First-principles data

Q: What does B3LYP-D4/C-PCM with 12 explicit outer waters give for [Ir(C2H3N3)(H2O)5]³⁺(aq) (octahedral, singlet, ligand bound by 1 ring N, protonated at ring N; ligand, in any protonation state: 1,2,4-triazole)?
A: The mean bond length from Ir to the ligand's ring N is 2.008 Å, the mean bond length from Ir to water is 2.070 Å, the number of hydrogen bonds donated to the outer waters is 10 and the number of hydrogen bonds accepted from the outer waters is 2.